Calculated properties

DFT-r2SCAN run on Fe5Si (Cmmm), (010) surface, 11.8 Å slab (remark: doubtful) finished: work function = 4.93 eV
DFT-PBEsol run on CrCu2Na2Te4 (C2/m), (010) surface, 5.9 Å slab finished: work function = 4.08 eV
DFT-HSE06 run on Al6AuPd5 (P2/m), (001) surface, 6.5 Å slab finished: work function = 4.75 eV
DFT-HSE06 run on La4CaTe5 (I4/mmm), (110) surface, 12.7 Å slab finished: work function = 2.86 eV
HISS run on Ni (R-3m), (10-11) surface, 10.5 Å film (remark: doubtful: the cells may be in different spin or electronic states, so their differences needn't come from the stated change) finished: work function = 4.43 eV [measured: Ni (fcc, Fm-3m): work function = 5 eV (photoelectric)]
DFT-PBEsol run on Al2IrSc (Cmcm), (001) surface, 14.0 Å slab finished: work function = 4.04 eV
HISS run on In2AuPd8 (Immm), (001) surface, 12.0 Å slab finished: work function = 4.75 eV
DFT-HSE06 run on Bi2In6Ni (P-62m), (10-10) surface, 20.6 Å slab finished: work function = 4.14 eV
rVV10 run on TaHfSe2Te2 (C2/m), sheet, layer number N = 1 (remark: doubtful) finished: work function = 4.81 eV
DFT-r2SCAN run on SiBiTe3, Sn substituting for Bi in a sheet, 25% Sn finished: work function = 4.97 eV
DFT-r2SCAN run on face-centered cubic palladium, (111) surface, 4.5 Å slab finished: work function = 5.23 eV [measured: work function = 5.16 eV (single crystal, (111) face)]
DFT-r2SCAN run on Co4LaCaP4 (P4/mmm), (101) surface, 7.1 Å slab finished: work function = 4.34 eV